Simulation summary

The etch step (*Ge)(*GeH)GeF2 + HCl(g) → (*Ge)GeClF2 + *GeH2 (HCl breaking the Ge-Ge chain bond; once the site has reacted with 1 HF) on H-terminated Ge(110) (one H per surface Ge atom) (1.36 nm² surface cell) was studied in transition-state theory on r2SCAN+rVV10 (remark: this method missed its lab check on barriers), where its decadic logarithm of the barrier-crossing frequency per vacant site in s⁻¹ from the gas at 1 Torr and 25 °C equals -17.0, its decadic logarithm of the barrier-crossing frequency per vacant site in s⁻¹ from the gas at 1 Torr and 250 °C equals -8.6, its decadic logarithm of the barrier-crossing frequency per vacant site in s⁻¹ from the gas at 1 Torr and 600 °C equals -3.9, its log base 10 of the per-second reaction rate constant of the adsorbed species at 25 °C equals -11.7, its log base 10 of the per-second reaction rate constant of the adsorbed species at 250 °C equals -1.5 and its log base 10 of the per-second reaction rate constant of the adsorbed species at 600 °C equals 4.0.
The reaction O-H* + SiMe3Cl → O-SiMe3* + HCl (first ligand exchange) on amorphous SiO2 with an areal OH density of 4.1 groups/nm² (1.45 nm² surface cell) was studied in transition-state theory on r2SCAN+rVV10 (remark: this method missed its lab check on barriers; one patch of a glass that a learned potential made; the reference surface relaxed to a lower form), where its log10 of the number of barrier crossings per second per free site from the gas at 1 Torr, 100 °C equals -6.9, its log10 of the number of barrier crossings per second per free site from the gas at 1 Torr, 200 °C equals -5.4, its log10 of the number of barrier crossings per second per free site from the gas at 1 Torr, 300 °C equals -4.4, its log10 of the number of barrier crossings per second per free site from the gas at 1 Torr, 400 °C equals -3.7, its log10[k(100 °C)/s⁻¹], starting from the adsorbed state equals -5.6 and its log10[k(200 °C)/s⁻¹], starting from the adsorbed state equals -2.0.
The reaction GeH4(g) + Cl* → H* + GeH3Cl(g) (exchange with a surface group; the two bonds swap partners) at a surface Si atom on Cl-terminated Si(001)-(2×1) under −3.0% biaxial strain (2.22 nm² surface cell) was studied in transition-state theory on r2SCAN+rVV10 (remark: not checked against measurements), where its log10 of the number of barrier crossings per second per free site from the gas at 1 Torr, 400 °C equals -9.7, its log10 of the number of barrier crossings per second per free site from the gas at 1 Torr, 600 °C equals -6.7, its log10 of the number of barrier crossings per second per free site from the gas at 1 Torr, 800 °C equals -4.8 and its log10 of the number of barrier crossings per second per free site from the gas at 1 Torr, 1000 °C equals -3.5.
Within transition-state theory on r2SCAN+rVV10, the etch step (*Si)SiF3 + HF(g) → *SiH + SiF4(g) (HF breaking the last Si-Si back bond; once the site has reacted with 2 HF) on (2×1)-reconstructed Si0.5Ge0.5(100) surface with each dimer atom terminated by one hydrogen atom (Si–F = 1.58/1.59/1.59 Å and Si–Si = 2.33 Å at the reacting Si before scission of its 2.33 Å bond, 1.22 nm² supercell) (remark: this method missed its lab check on barriers; one random arrangement of the alloy) is found to have a decadic logarithm of the barrier-crossing frequency per vacant site in s⁻¹ from the gas at 1 Torr and 25 °C of -15.1, a decadic logarithm of the barrier-crossing frequency per vacant site in s⁻¹ from the gas at 1 Torr and 250 °C of -7.4, a decadic logarithm of the barrier-crossing frequency per vacant site in s⁻¹ from the gas at 1 Torr and 600 °C of -3.2, a log base 10 of the per-second reaction rate constant of the adsorbed species at 25 °C of -9.6 and a log base 10 of the per-second reaction rate constant of the adsorbed species at 250 °C of -0.3.
Within transition-state theory on r2SCAN+rVV10, the reaction SiCl3CH3(g) → SiCl2CH3* + Cl* (dissociative adsorption; SiCl2CH3 goes to the C atom and Cl to the Si atom) at an atom of a step's edge and a top atom bonded to it (bare Si and bare C) on 4H-SiC(000-1) with bilayer-height steps and H termination away from the reaction site (2.62 nm² surface cell) (remark: this method missed its lab check on barriers) is found to have a log10 of the number of barrier crossings per second per free site from the gas at 1 Torr, 1100 °C of 1.7, a log10 of the number of barrier crossings per second per free site from the gas at 1 Torr, 1350 °C of 1.6, a log10 of the number of barrier crossings per second per free site from the gas at 1 Torr, 1600 °C of 1.6, a log10[k(1100 °C)/s⁻¹], starting from the adsorbed state of 10.9, a log10[k(1350 °C)/s⁻¹], starting from the adsorbed state of 11.1 and a log10[k(1600 °C)/s⁻¹], starting from the adsorbed state of 11.1.
Within transition-state theory on rev-vdW-DF2//r2SCAN+rVV10, the etch step *Ti + *NH2 + HBr(g) → *Ti-Br + NH3(g) (HBr turning NH2 into NH3; once the site has reacted with 2 HBr) on clean TiN(100) slab (1.16 nm² surface cell) (remark: not checked against measurements; a barrierless path may exist) is found to have a common logarithm of the reaction frequency per free site in s⁻¹ at 600 °C, gas supplied at 1 Torr of 4.5, a log10 of the rate constant for crossing the barrier from the initial state, in s⁻¹, at 25 °C of 4.4, a log10 of the rate constant for crossing the barrier from the initial state, in s⁻¹, at 250 °C of 8.1 and a log10 of the rate constant for crossing the barrier from the initial state, in s⁻¹, at 600 °C of 10.0.
The reaction N-BCl2* + NH3 → N-BCl(NH2)* + HCl (co-reactant's ligand exchange; following N-H* + BCl3 → N-BCl2* + HCl; the grafted B is bonded to one NH of the surface) on β-Si3N4(0001) substrate with reactive-site densities of 6.0 NH2/nm² and 6.0 NH/nm² (1.50 nm² surface cell) was studied in transition-state theory on rev-vdW-DF2//r2SCAN+rVV10 (remark: r2SCAN+rVV10 missed its lab check on barriers; the products lie above the transition state), where its log10 of the number of barrier crossings per second per free site from the gas at 1 Torr, 300 °C equals 4.4, its log10 of the number of barrier crossings per second per free site from the gas at 1 Torr, 400 °C equals 4.0, its log10[k(100 °C)/s⁻¹], starting from the adsorbed state equals 8.9, its log10[k(200 °C)/s⁻¹], starting from the adsorbed state equals 9.8, its log10[k(300 °C)/s⁻¹], starting from the adsorbed state equals 10.4 and its log10[k(400 °C)/s⁻¹], starting from the adsorbed state equals 10.8.
Within transition-state theory on ωB97M-V//r2SCAN+rVV10, the ligand transfer F* + SiHCl(CH3)2 → Cl* + SiHF(CH3)2, which hands Cl to a top Hf atom (originally bonded to 5 F and 3 O) on fluorinated monoclinic HfO2(-111), with 18.3 F per nm² (1.31 nm² cell) (remark: r2SCAN+rVV10 missed its lab check on barriers; a lower path may exist; the starting site has a lower form; the surface is metastable, as it has a lower form) is found to have a common logarithm of the reaction frequency per free site in s⁻¹ at 150 °C, gas supplied at 1 Torr of -12.0, a common logarithm of the reaction frequency per free site in s⁻¹ at 250 °C, gas supplied at 1 Torr of -9.6, a common logarithm of the reaction frequency per free site in s⁻¹ at 350 °C, gas supplied at 1 Torr of -8.0, a log10 of the kinetic constant in s⁻¹ for the adsorbed molecule passing over the barrier at 150 °C of -6.7, a log10 of the kinetic constant in s⁻¹ for the adsorbed molecule passing over the barrier at 250 °C of -3.0 and a log10 of the kinetic constant in s⁻¹ for the adsorbed molecule passing over the barrier at 350 °C of -0.4.
Within transition-state theory on ωB97M-V//r2SCAN+rVV10 with a CCSD(T) cluster correction, the reaction SiH4(g) + H* → SiH3* + H2(g) (exchange with a surface group; the molecule's Si atom gives one of its own H atoms to the leaving group, and takes the surface's) at a surface Si atom on Si0.75Ge0.25(001) 2×1, H-covered, strained to Si, −1.0% (2.36 nm² surface cell) (remark: not checked against measurements; one random arrangement of the alloy) is found to have a log10 of the number of barrier crossings per second per free site from the gas at 1 Torr, 400 °C of -12.5, a log10 of the number of barrier crossings per second per free site from the gas at 1 Torr, 600 °C of -8.4, a log10 of the number of barrier crossings per second per free site from the gas at 1 Torr, 800 °C of -5.9, a log10 of the number of barrier crossings per second per free site from the gas at 1 Torr, 1000 °C of -4.0 and a log10[k(400 °C)/s⁻¹], starting from the adsorbed state of -5.4.
The reaction H2O(g) → OH* + H* (dissociative adsorption; OH goes to the In atom and H to the P atom) at two top atoms that surface each other across a trough (bare In and bare P) on clean (110) surface of InP (1.47 nm² supercell) was studied in transition-state theory on rev-vdW-DF2//r2SCAN+rVV10 (remark: r2SCAN+rVV10 missed its lab check on barriers), where its log10 of the number of barrier crossings per second per free site from the gas at 1 Torr and 400 °C equals 3.4, its log10 of the number of barrier crossings per second per free site from the gas at 1 Torr and 550 °C equals 3.3, its log10 of the number of barrier crossings per second per free site from the gas at 1 Torr and 700 °C equals 3.3, its base-10 log of the elementary-step rate constant, in s⁻¹, from the adsorbed initial state at 400 °C equals 7.9, its base-10 log of the elementary-step rate constant, in s⁻¹, from the adsorbed initial state at 550 °C equals 8.8 and its base-10 log of the elementary-step rate constant, in s⁻¹, from the adsorbed initial state at 700 °C equals 9.5.
The reaction GaCH3(g) + H* → GaH(CH3)* (insertion in a surface bond) at a surface N atom on GaN (000-1) face covered with adsorbed hydrogen (H on 3 of every 4 surface atoms, 1.05 nm² slab cell) was studied in transition-state theory on rev-vdW-DF2//r2SCAN+rVV10 (remark: not checked against measurements), where its log10 of the number of barrier crossings per second per free site from the gas at 1 Torr, 700 °C equals 2.5, its log10 of the number of barrier crossings per second per free site from the gas at 1 Torr, 900 °C equals 2.5, its log10 of the number of barrier crossings per second per free site from the gas at 1 Torr, 1100 °C equals 2.6, its log10[k(700 °C)/s⁻¹], starting from the adsorbed state equals 8.0, its log10[k(900 °C)/s⁻¹], starting from the adsorbed state equals 8.9 and its log10[k(1100 °C)/s⁻¹], starting from the adsorbed state equals 9.5.
The etch step COF2(g) → COF (on 1 O) + F (on 1 W) (COF2 breaking its C-F bond) on bare monoclinic WO3(001) (1.08 nm² cell) was studied in transition-state theory on HSE06-D3(BJ)//r2SCAN+rVV10 (remark: not checked against measurements; a higher saddle may lie on the way), where its common logarithm of the reaction frequency per free site in s⁻¹ at 25 °C, gas supplied at 1 Torr equals -16.6, its common logarithm of the reaction frequency per free site in s⁻¹ at 250 °C, gas supplied at 1 Torr equals -9.3, its common logarithm of the reaction frequency per free site in s⁻¹ at 600 °C, gas supplied at 1 Torr equals -5.2, its log10 of the kinetic constant in s⁻¹ for the adsorbed molecule passing over the barrier at 25 °C equals -14.7, its log10 of the kinetic constant in s⁻¹ for the adsorbed molecule passing over the barrier at 250 °C equals -3.3 and its log10 of the kinetic constant in s⁻¹ for the adsorbed molecule passing over the barrier at 600 °C equals 2.8.